XeC2O4F2 (space group C2/m), at 1.5 GPa by v2-sregTM (remark: doubtful) → direction-averaged hole mass m_h (harmonic mean) 3.683 m_e
LiMgBN2 (space group I-4m2) by LDA → elastic stiffness c13 67.14 GPa, elastic stiffness c33 165.1 GPa, elastic stiffness c44 6.89 GPa, isotropic Poisson ratio (VRH) 0.387, longitudinal acoustic velocity (polycrystalline average) 7.667 km s⁻¹, speed of sound (shear waves, polycrystal) 3.293 km s⁻¹
Br2CSe4 (space group Pna21), +0.75% uniaxial strain along [010] by r2SCAN+D3(BJ) (remark: doubtful: it relaxed to a cell whose proportions differ from the given one's by over 8%) → calculated minimum direct band gap 1.758 eV
Al4MgY (space group F-43m) by MACE-MPA-0 (machine-learned potential) → Hill-averaged shear modulus G_H 31.71 GPa, Young's modulus (Voigt–Reuss–Hill average) 82.94 GPa, elastic stiffness c11 115.4 GPa, elastic stiffness c12 50.07 GPa, elastic stiffness c44 31.10 GPa, isotropic Poisson ratio (VRH) 0.308
CuFO (space group Pna21) by HSE06+D3(BJ) → highest spin moment of any atom 1.163 μB
HgSSe5Zn5 (space group R3) by PET-MAD-S 1.6 (machine-learned potential) (remark: without LO-TO splitting) → highest phonon wavenumber at q = 0 (without LO–TO splitting) 267 cm^-1
niobium diarsenide (space group C2/m) by PBE0 (remark: doubtful) → calculated minimum direct band gap 0.746 eV
AlNb2Rh2Sb (space group I-42d) by MS0 → formation energy -0.65 eV atom⁻¹
In4Sb2Se9 (space group Cm), on the lattice of Bi4Sb2Se9 by r2SCAN+D3(BJ) → average distance from each atom to its closest neighbor 2.713 angstrom, mean bond length between the In site and its 6 nearest neighbours 2.841 angstrom
Ag8Co (space group I4/mmm) by EAM (force field) (remark: not the ground state) → lowest ω_opt(Γ) (< 0 if imaginary) 86.26 cm^-1
BaBiF6 (space group R-3m), at 4 GPa by r2SCAN → near-Fermi-level density of states (DOS, window half-width ≈ 0.2 eV) 0.417 states/eV per atom
CuPd2Pt3 (space group P-3m1), at 6 GPa by PBEsol → V/N 14.0 Å^3/atom
Ag3NbPdPt (space group Pm), Amm2 order by LDA → near-Fermi-level density of states (DOS, window half-width ≈ 0.4 eV) 0.582 states/eV per atom
Ti3Fe2Ag (space group P4/mmm) by r2SCAN → near-Fermi-level density of states (DOS, window half-width ≈ 0.2 eV) 0.647 states/eV per atom, Hill-averaged shear modulus G_H 71.30 GPa, Young's modulus (Voigt–Reuss–Hill average) 186.0 GPa, elastic stiffness c11 313.5 GPa, elastic stiffness c12 73.68 GPa, elastic stiffness c13 114.6 GPa
Fe2GeSbZr2 (space group I-42d), no spin by r2SCAN → a 6.018 angstrom, unit-cell edge length c 11.96 angstrom, crystal density 7.492 g/cm³, average distance from each atom to its closest neighbor 2.564 angstrom
strontium tin oxide (space group R-3) by rigid-ion Morse (force field) → B_0 111 GPa